MgO, N–Na defect pair (N_O–Na_Mg), charge +1, spin 1/2, about Cs symmetry, nucleus: Na with 5 O at 2.20 to 2.23 Å and 1 N at 2.70 Å, part of the defect, 2.7 Å from the atom with the most spin | HSE06 (remark: this charge is never the stable one; the isotropic part lacks core polarization) | ²³Na isotropic hyperfine coupling constant -0.96 MHz | axial component (A∥ − A_iso)/2 of the sodium-23 hyperfine tensor 0.62 MHz